Calculated properties

Within r2SCAN+U, orthorhombic CrLiGeO<sub>4</sub> (Pnma, orthorhombic) is found to have a net moment of 0.0 μB/atom.
Within r2SCAN with spin-orbit coupling, cubic TaTl<sub>3</sub>Te<sub>4</sub> (I-43m, cubic) is found to have a spin splitting at the valence edge in r2SCAN of 0.000 meV, a spin splitting at the conduction edge in r2SCAN of 152 meV, a Rashba coefficient of the conduction edge in r2SCAN of 1.46 eV Å, a share of the conduction edge's spins on one axis in r2SCAN of 100 % and an overall share of the conduction edge's spins on one axis in r2SCAN of 33 %.